DFT results

We ran DFT-HSE06 on Sr3Sc2O5S in P4/mmm (+2.25% biaxial strain in (001), no Poisson relaxation) and found that its calculated band gap is 4.40 eV.

We ran AK13 on wurtzite AlSb in P63mc and found that its calculated band gap is 1.92 eV. When AlSb (zincblende, F-43m) is measured, the band gap is 1.62 eV.

We ran GAM on ZrMo3C4 in I4/mmm and found that its volume is 10.7 Å³ per atom.

When In4PAsSb2 in I-4 is calculated with PET-MAD-S 1.6 (machine-learned potential), the shear modulus (Hill average) is 23.44 GPa, the Young's modulus (Hill average) is 60.96 GPa, the elastic constant C11 is 70.86 GPa, the elastic constant C12 is 40.49 GPa, the elastic constant C13 is 41.17 GPa and the elastic constant C33 is 70.87 GPa.

We ran rev-vdW-DF2 on TaMoSi4C6 in P3m1 and found that its density of states within about 0.4 eV of the Fermi level is 0.325 states/eV per atom.

When WHfSi2 in Imm2 is calculated with HISS, the density of states within about 0.2 eV of the Fermi level is 0.301 states/eV per atom and the mean Fermi velocity is 6.569 10⁵ m/s.

We ran DFT-PBEsol on ordered Sn0.5Ge0.5Se0.5Te0.5 in P4mm (at p = 3 GPa) (remark: without LO-TO splitting) and found that its highest zone-center phonon is 157 cm⁻¹.

When VZn2 in P6/mmm is calculated with MS2 (remark: not the ground state; doubtful: it includes the strain energy of another functional's geometry), the formation energy is 0.05 eV per atom.

We ran mBEEF on TaAl2 in P4/nmm and found that its density of states within about 0.2 eV of the Fermi level is 0.784 states/eV per atom.

We ran DFT-PBEsol on HgGa2Se4 in P-42m (remark: without LO-TO splitting) and found that its highest zone-center phonon is 260 cm⁻¹.

We ran mBEEF on LiScAuAl in F-43m and found that its volume is 16.3 Å³ per atom.

We ran DFT (LDA) on Sc2SSe2 in R-3m and found that its electron effective mass is 0.43 electron masses.

We ran SCAN0 on MgZn2SeTe2 in P3m1 (+1.2% [0001] uniaxial strain) and found that its calculated smallest direct gap is 2.295 eV.

We ran DFT-r2SCAN on Y3Au2Ga in P4/mmm (+0.75% [100] uniaxial strain) (remark: without LO-TO splitting) and found that its highest zone-center phonon is 170 cm⁻¹.

We ran LMBJ on LaGaTe2 in Pmc21 (remark: doubtful) and found that its electron effective mass is 1.20 electron masses.

We ran PET-MAD-S 1.6 (machine-learned potential) on Ag2AuCu5 in Cmmm and found that its shear modulus (Hill average) is 40.62 GPa, its Young's modulus (Hill average) is 109.8 GPa, its highest zone-centre vibration of the computed cell is 206.6 cm⁻¹, its energy of mixing from Au3Cu5 and Ag3Cu5 in the Cmmm structure is 2.156 meV/atom, its Poisson's ratio (Hill average) is 0.351 and its longitudinal speed of sound in a polycrystal is 4.018 km/s.

We ran AM05 on Mg2AgAlSe4 in I-42m and found that its calculated band gap is 1.79 eV.

We ran WC on NiSi2 in I4/mcm (using the NiAl2 cell parameters) and found that its density of states within about 0.2 eV of the Fermi level is 0.445 states/eV per atom.

We ran HSE12s on Sr4AgAu3P2Sb2 in Imm2 and found that its calculated band gap is 0.00 eV.

When Cs2NaAlBr6 in Fm-3m is calculated with DFT (LDA), the formation energy is -1.88 eV per atom.

We ran r2SCAN50 on RbTaSCl4 in C2 (+2% (010) biaxial strain) and found that its calculated smallest direct gap is 6.381 eV.

We ran DFT-HSE06 on PbSr3S4 in P4/mmm and found that its calculated band gap is 1.96 eV.

When ordered Ga0.25Al0.75P0.5As0.5 in R3m is calculated with DFT (LDA), the formation energy is -0.48 eV per atom.

We ran MACE-MPA-0 (machine-learned potential) on SrMgIrGa in R3m and found that its formation energy is -0.39 eV per atom.

We ran DFT-HSE06 on BaSr2NiS4 in C2/c (remark: not the ground state) and found that its formation energy is -1.82 eV per atom.

We ran DFT (LDA) on ScZr2Al in P4/mmm and found that its volume is 20.1 Å³ per atom.

When ScZn3InO6 in R3m (at 8 GPa) is calculated with PBEsol+U, the calculated smallest direct gap is 2.131 eV.

When Li2CaMg3Au6 in Cmmm is calculated with DFT (LDA) (remark: doubtful: it includes the strain energy of another functional's geometry), the energy of mixing from CaMgAu2 and LiMgAu2 in the P4/mmm structure is 42.97 meV/atom.

When NbAu4 in C2/m is calculated with DFT-HSE06, the calculated band gap is 0.00 eV.

We ran DFT-r2SCAN on VCr2 in Fd-3m and found that its formation energy is 0.23 eV per atom.

We ran DFT-PBEsol on ordered K0.5Na0.5CuTe in P-3m1 and found that its elastic constant C13 is 13.09 GPa, its elastic constant C33 is 31.47 GPa, its elastic constant C44 is 13.03 GPa, its Poisson's ratio (Hill average) is 0.254, its longitudinal speed of sound in a polycrystal is 3.569 km/s and its transverse speed of sound in a polycrystal is 2.051 km/s.

We ran r2SCAN+rVV10 on Ag2TeBr6 in R-3 and found that its volume is 29.0 Å³ per atom.